Computed values

1. GaAl2PAs2 (space group P3m1), (11-20) surface, 7.9 Å film: PBE0@PBE ionization potential 6.11 eV